Simulation summary

We ran DFT-LDA on Ta3B2 (P4/mbm) (-4.5% biaxial strain in the (110) plane) and found that its density of states within about 0.2 eV of the Fermi level is 0.277 states/eV per atom. When vanadium dioxide (VO2) (Fm-3m, cubic) (on the lattice of WO2) is calculated with DFT (PBEsol), the density of states within about 0.2 eV of the Fermi level is 0.809 states/eV per atom, the mean Fermi velocity is 1.224 10⁵ m/s, the spin polarisation near the Fermi level is 99.99 %, the shear modulus (Hill average) is 77.22 GPa, the Young's modulus (Hill average) is 199.0 GPa and the elastic constant C11 is 421.0 GPa. When Al2Ga3Hf3 (Pmmm, orthorhombic) (on the lattice of Ti3Ga3Al2) is calculated with DFT (r2SCAN), the elastic Debye temperature is 414.9 K. We ran DFT (r2SCAN) on Am2BrClO2 (P4mm, tetragonal) (+3% biaxial strain in the (100) plane, other dimensions held) (remark: doubtful) and found that its calculated band gap is 0.0 eV. When ordered In0.4Al0.6N (C2/m, monoclinic) (+2% biaxial strain in the (001) plane) is calculated with evGW@r2SCAN, the calculated smallest direct gap is 3.313 eV. When YScCO (R-3m) is calculated with DFT (r2SCAN), the density is 4.334 g/cm³, the mean distance to the nearest neighbour is 2.216 Å, the lattice constant a is 3.548 Å, the lattice constant c is 34.13 Å and the mean distance from the Sc site to its first shell of neighbours is 2.076 Å. Measurements on HgSe (F-43m) find a refractive index of 3.46 (at 589 nm). When HgSe (P63/mmc) is calculated with DFT (r2SCAN), the reflectance at 589 nm is 26.61 %, the refractive index at 589 nm is 2.730, the extinction coefficient at 589 nm is 0.983, the refractive index at 193 nm is 1.727 and the extinction coefficient at 193 nm is 1.540. We ran DFT (r2SCAN) on Mg2N4SiSn (I-4, tetragonal) and found that its mean electron mass is 0.27 m_e. We ran DFT (r2SCAN) on F6K2NaZn (I4/m, tetragonal) (remark: doubtful) and found that its bulk modulus is 50 GPa. When Li2Pd5Sb (I4/mmm, tetragonal) is calculated with DFT-LDA, the density of states within about 0.2 eV of the Fermi level is 0.414 states/eV per atom. When Al3AsGaP3 (R3m, rhombohedral) is calculated with DFT (r2SCAN), the volume is 21 Å³/atom. When cesium hydrogen difluoride (CsHF2) (P63/mmc, hexagonal) is calculated with TASK (remark: doubtful), the hole mass (harmonic mean over directions) is 5.743 m_e.